Computed values

An O atom (neighbours Zn at 1.94 Å (which has 4 O), Zn at 2.05 Å (4 O), In at 2.07 Å (5 O), Zn at 2.13 Å (4 O); 1.94 Å from the defect) at an O vacancy (charge +2; the missing O was bonded to 1 In, 1 Ga and 1 Zn; nearest metals Zn at 1.9 Å, In at 2.2 Å, Zn at 2.5 Å, Ga at 3.1 Å and Zn at 3.4 Å) in InGaZnO$_{4}$ quenched into the amorphous state at 270 K ps⁻¹ was studied in r²SCAN with a full core hole (remark: such values missed their lab check; a learned potential made the glass; includes a lasting rearrangement of the glass), where its O K-edge NEXAFS onset shift referenced to the same atom without the defect equals 0.33 eV and its centre-of-gravity shift of the O K-edge absorption spectrum with respect to the same atom in the defect-free cell equals 0.60 eV.

Within r²SCAN with half a core hole, an O atom (of a hydroxyl; neighbours Ga at 1.92 Å (which has 4 O), In at 2.17 Å (6 O), In at 2.46 Å (6 O); H at 0.998 Å; 1.0 Å from the defect) at interstitial H (charge +1; as a hydroxyl; nearest metals Ga at 2.5 Å, In at 2.6 Å, Ga at 2.6 Å, In at 2.7 Å and In at 2.8 Å) in amorphous 3:2:1 indium-gallium-zinc oxide (remark: such values missed their lab check; a learned potential made the glass) is found to have an O K-edge NEXAFS onset shift referenced to the same atom without the defect of 2.31 eV and a centre-of-gravity shift of the O K-edge absorption spectrum with respect to the same atom in the defect-free cell of 1.53 eV.

Within LAK with a full core hole on r²SCAN geometries, an O atom (of a hydroxyl; neighbours Ga at 1.87 Å (which has 5 O), Zn at 2.05 Å (4 O); H at 1.022 Å; 1.02 Å from the defect) at interstitial H (charge +1; as a hydroxyl; nearest metals Ga at 2.4 Å, Ga at 2.5 Å, Zn at 2.6 Å, Zn at 2.7 Å and Ga at 2.9 Å) in amorphous In-Ga-Zn oxide (In:Ga:Zn = 1:3:6) (remark: such values missed their lab check; a learned potential made the glass) is found to have an O K-edge NEXAFS onset shift referenced to the same atom without the defect of 1.37 eV and a centre-of-gravity shift of the O K-edge absorption spectrum with respect to the same atom in the defect-free cell of 0.86 eV.